Computed values

C₃Ge₂Si₃ (Pm), B_C (site 1 of 3), 1 in 12 by DFT-r2SCAN → density of states within about 0.4 eV of the Fermi level 0.095 states/eV per atom